First-principles data

We ran PySCF (B3LYP, small basis) on SiMe(iPr)2(NMe2), 150 °C and found that its saddle energy on oxide is 0.74 eV, its reaction energy on oxide is -0.80 eV and its log10 of the selectivity for oxide is 12.6.